{"compound": "orthorhombic hafnium oxide", "space_group": "Pca2_1, orthorhombic", "system": "complex of Hf-site Ta and Hf-site Mg (TaHf–MgHf), q = -2, S = 1/2, approximately C1 symmetry", "method": "PBEsol on HSE06 geometries", "remark": "the electron may be partly the host's own", "spin population summed over all Hf atoms [electrons]": 0.13, "spin population summed over all Mg atoms [electrons]": 0.00, "spin population summed over all O atoms [electrons]": 0.27, "spin population summed over all Ta atoms [electrons]": 0.60}